| Formula | System | Method | Remark | Result |
|---|---|---|---|---|
| α-cristobalite SiO2(101) with 4.9 NH2 per nm² | etch step (*O)3SiF + H2O(g) → (*O)2SiF(OH) + *OH (H2O breaking the Si-O back bond), 1.63 nm² cell | transition-state theory on HSE06-D3(BJ)//r²SCAN+rVV10 with a ωB97M-V cluster correction | r2SCAN+rVV10 missed its lab check on barriers; the surface is metastable, as it has a lower form | log10 reaction rate (s⁻¹ per free site, from gas, 1 Torr, 25 °C) -15.2; log10 reaction rate (s⁻¹ per free site, from gas, 1 Torr, 250 °C) -8.1; log10 reaction rate (s⁻¹ per free site, from gas, 1 Torr, 600 °C) -4.2; log₁₀ of the surface reaction rate constant k (s⁻¹) from the adsorbed state at 25 °C -12.1; log₁₀ of the surface reaction rate constant k (s⁻¹) from the adsorbed state at 250 °C -2.0; log₁₀ of the surface reaction rate constant k (s⁻¹) from the adsorbed state at 600 °C 3.4 |
| hydroxylated monoclinic-phase HfO₂ (1̄11), OH site density 2.3 per nm² terminal plus 2.3 per nm² bridging | reaction CoCp(CO)2 → Co(C5H5)(CO)* + CO (neutral ligand's displacement), 1.31 nm² cell | transition-state theory on rev-vdW-DF2//r²SCAN+rVV10 | not checked against measurements; a spin crossing wasn't calculated; its electronic state is in doubt; the barrier may be largely the molecule's release from another site; the products lie above the transition state | base-10 logarithm of the per-site rate (s⁻¹, per free site) of barrier crossing from the gas at 1 Torr and 100 °C -9.9; base-10 logarithm of the per-site rate (s⁻¹, per free site) of barrier crossing from the gas at 1 Torr and 200 °C -7.7; base-10 logarithm of the per-site rate (s⁻¹, per free site) of barrier crossing from the gas at 1 Torr and 300 °C -6.2; base-10 logarithm of the per-site rate (s⁻¹, per free site) of barrier crossing from the gas at 1 Torr and 400 °C -5.1; log10 k (s⁻¹) for barrier crossing from the adsorbed state, 100 °C -5.8; log10 k (s⁻¹) for barrier crossing from the adsorbed state, 200 °C -1.6 |
| β-Si₃N₄(0001) functionalized with 6.0 NH₂ and 6.0 NH per square nanometer | reaction N-SiH2(SiH3)* + NH3 → N-SiH2(NH2)* + SiH4 (co-reactant's ligand exchange; following N-H* + Si3H8 → N-SiH2(SiH3)* + SiH4; the grafted Si is bonded to one NH of the surface), 1.50 nm² cell | transition-state theory on HSE06-D3(BJ)//r²SCAN+rVV10 | r2SCAN+rVV10 missed its lab check on barriers | log10 reaction rate (s⁻¹ per free site, from the gas, 1 Torr, 100 °C) -10.4; log10 reaction rate (s⁻¹ per free site, from the gas, 1 Torr, 200 °C) -8.0; log10 reaction rate (s⁻¹ per free site, from the gas, 1 Torr, 300 °C) -6.4; log10 reaction rate (s⁻¹ per free site, from the gas, 1 Torr, 400 °C) -5.3; log10 k for the surface reaction of the adsorbed reactant (k in s⁻¹, 100 °C) -3.3; log10 k for the surface reaction of the adsorbed reactant (k in s⁻¹, 200 °C) -0.2 |
| Si(110), with one H on each top Si atom | etch step (*Si)(*SiH)2SiBr + H2O(g) → (*Si)(*SiH)SiBr(OH) + *SiH2 (H2O breaking the Si-Si chain bond), 1.25 nm² cell | transition-state theory on HSE06-D3(BJ)//r²SCAN+rVV10 | r2SCAN+rVV10 missed its lab check on barriers | log10 reaction rate (s⁻¹ per free site, from gas, 1 Torr, 25 °C) -37.9; log10 reaction rate (s⁻¹ per free site, from gas, 1 Torr, 250 °C) -20.6; log10 reaction rate (s⁻¹ per free site, from gas, 1 Torr, 600 °C) -11.2; log₁₀ of the surface reaction rate constant k (s⁻¹) from the adsorbed state at 25 °C -32.1; log₁₀ of the surface reaction rate constant k (s⁻¹) from the adsorbed state at 250 °C -14.0 |
| Ge(110) surface with each topmost Ge atom bonded to one H atom | etch step (*Ge)(*GeH)2GeCl + HCl(g) → (*GeH)2GeCl2 + *GeH (HCl breaking the Ge-Ge back bond), 1.36 nm² cell | transition-state theory on r²SCAN+rVV10 | this method missed its lab check on barriers | log10 reaction rate (s⁻¹ per free site, from gas, 1 Torr, 25 °C) -25.4; log10 reaction rate (s⁻¹ per free site, from gas, 1 Torr, 250 °C) -12.9; log10 reaction rate (s⁻¹ per free site, from gas, 1 Torr, 600 °C) -6.2; log₁₀ of the surface reaction rate constant k (s⁻¹) from the adsorbed state at 25 °C -19.9; log₁₀ of the surface reaction rate constant k (s⁻¹) from the adsorbed state at 250 °C -6.1 |
| OH-covered a-InGaZnO₄ with 6.9 OH sites per nm² | reaction O-SiMe2(NMe2)* + H2O → O-SiMe2(OH)* + HNMe2 (co-reactant's ligand exchange; following O-H* + SiMe2(NMe2)2 → O-SiMe2(NMe2)* + HNMe2; the grafted Si is bonded to one O of the surface), 1.16 nm² cell | transition-state theory on rev-vdW-DF2//r²SCAN+rVV10 | r2SCAN+rVV10 missed its lab check on barriers; a higher saddle may lie on the way; one patch of a glass that a learned potential made | log10 reaction rate (s⁻¹ per free site, from the gas, 1 Torr, 100 °C) -2.0; log10 reaction rate (s⁻¹ per free site, from the gas, 1 Torr, 200 °C) -1.3; log10 reaction rate (s⁻¹ per free site, from the gas, 1 Torr, 300 °C) -0.8; log10 reaction rate (s⁻¹ per free site, from the gas, 1 Torr, 400 °C) -0.5; log₁₀(k / s⁻¹), barrier crossed from an intermediate, 100 °C -0.2; log₁₀(k / s⁻¹), barrier crossed from an intermediate, 200 °C 2.4 |
| Cl-terminated Si₀.₅Ge₀.₅(100)-(2×1) with one Cl per dimer atom | etch step (*Ge)GeCl3 + HCl(g) → *GeH + GeCl4(g) (HCl breaking the last Ge-Ge back bond; once the site has reacted with 2 Cl2), at the Ge that starts bonded to Cl at 2.17, Cl at 2.17, Cl at 2.18 and Ge at 2.57 Å, whose 2.57 Å bond breaks, 1.22 nm² cell | transition-state theory on r²SCAN+rVV10 | this method missed its lab check on barriers; includes the strain of a crowded layer; one random arrangement of the alloy | log10 reaction rate (s⁻¹ per free site, from gas, 1 Torr, 25 °C) -2.9; log10 reaction rate (s⁻¹ per free site, from gas, 1 Torr, 250 °C) 0.1; log10 reaction rate (s⁻¹ per free site, from gas, 1 Torr, 600 °C) 1.8; log₁₀ of the surface reaction rate constant k (s⁻¹) from the adsorbed state at 25 °C 2.5; log₁₀ of the surface reaction rate constant k (s⁻¹) from the adsorbed state at 250 °C 6.7 |
| fluorinated (101̄0)-oriented wurtzite ZnO, fluorine areal density 11.9×10¹⁴ cm⁻² | ligand transfer F* + CF3COOH → CF3COO* + HF, which hands CF3COO to a top Zn atom (originally bonded to 4 F and 1 O), 1.34 nm² cell | transition-state theory on ωB97M-V//r²SCAN+rVV10 | r2SCAN+rVV10 missed its lab check on barriers; a lower path may exist; the barrier may be largely the molecule's release from another site; the products lie above the transition state; the saddle may be that of another motion; the surface is metastable, as it has a lower form | log10 of the rate per empty site in s⁻¹ for gas-phase reactant at 1 Torr crossing the barrier at 150 °C 2.9; log10 of the rate per empty site in s⁻¹ for gas-phase reactant at 1 Torr crossing the barrier at 250 °C 2.3; log10 of the rate per empty site in s⁻¹ for gas-phase reactant at 1 Torr crossing the barrier at 350 °C 1.9; log10 k (k in s⁻¹) at 150 °C, starting from the adsorbed state 4.9; log10 k (k in s⁻¹) at 250 °C, starting from the adsorbed state 6.4; log10 k (k in s⁻¹) at 350 °C, starting from the adsorbed state 7.4 |
| clean GaN(101̄0) surface | etch step NF3(g) → 3 F (each on 1 Ga) + N (on 1 N), which frees N2, with the surface's Ga-N formed, and Ga-N and Ga-N parted (NF3 breaking its N-F bond), 0.99 nm² cell | transition-state theory on rev-vdW-DF2//r²SCAN+rVV10 | not checked against measurements | log10 reaction rate (s⁻¹ per free site, from gas, 1 Torr, 250 °C) 4.3; log10 reaction rate (s⁻¹ per free site, from gas, 1 Torr, 600 °C) 3.8 |
| fluorinated m-ZrO₂(1̄11) with 18.0 F/nm² | ligand transfer F* + Zn(C2H5)2 → C2H5* + ZnF(C2H5), which hands C2H5 to a top Zr atom (originally bonded to 5 F and 3 O), 1.33 nm² cell | transition-state theory on RPBE//r²SCAN+rVV10 | r2SCAN+rVV10 missed its lab check on barriers; the starting site has a lower form; the surface is metastable, as it has a lower form | log10 of the rate per empty site in s⁻¹ for gas-phase reactant at 1 Torr crossing the barrier at 150 °C -22.8; log10 of the rate per empty site in s⁻¹ for gas-phase reactant at 1 Torr crossing the barrier at 250 °C -18.6; log10 of the rate per empty site in s⁻¹ for gas-phase reactant at 1 Torr crossing the barrier at 350 °C -15.7 |
| (2×2) reconstruction of clean InAs(111)B | reaction In(CH3)3(g) → In(CH3)2* + CH3* (dissociative adsorption) at two atoms of one trimer (bare As and bare As), 1.92 nm² cell | transition-state theory on r²SCAN+rVV10 | this method missed its lab check on barriers | base-10 logarithm of the per-site rate (s⁻¹, per free site) of barrier crossing from the gas at 1 Torr and 400 °C -3.9; base-10 logarithm of the per-site rate (s⁻¹, per free site) of barrier crossing from the gas at 1 Torr and 550 °C -3.1; base-10 logarithm of the per-site rate (s⁻¹, per free site) of barrier crossing from the gas at 1 Torr and 700 °C -2.5; log10 k (s⁻¹) for barrier crossing from the adsorbed state, 400 °C 3.9; log10 k (s⁻¹) for barrier crossing from the adsorbed state, 550 °C 5.5; log10 k (s⁻¹) for barrier crossing from the adsorbed state, 700 °C 6.5 |
| otherwise H-covered Ge(001)-2×1 | reaction AsH3(g) → AsH2* + H* (dissociative adsorption; AsH2 goes to the Ge atom and H to the Sn atom) at the two atoms of one dimer (bare Ge and bare Sn), 2.56 nm² cell | transition-state theory on r²SCAN+rVV10 | this method missed its lab check on barriers; a lower path may exist | base-10 logarithm of the per-site rate (s⁻¹, per free site) of barrier crossing from the gas at 1 Torr and 300 °C 2.1; base-10 logarithm of the per-site rate (s⁻¹, per free site) of barrier crossing from the gas at 1 Torr and 400 °C 2.1; base-10 logarithm of the per-site rate (s⁻¹, per free site) of barrier crossing from the gas at 1 Torr and 500 °C 2.1; log10 k (s⁻¹) for barrier crossing from the adsorbed state, 300 °C 6.1; log10 k (s⁻¹) for barrier crossing from the adsorbed state, 400 °C 7.0; log10 k (s⁻¹) for barrier crossing from the adsorbed state, 500 °C 7.7 |